First-principles data

Formula; Space group; Functional; Fermi-level density of states g(EF) in the presence of SOC [per eV per atom]; Atomization energy per atom with SOC [eV/atom]
HfTa3C4; Pm-3m; r2SCAN meta-GGA; 0.27; 8.17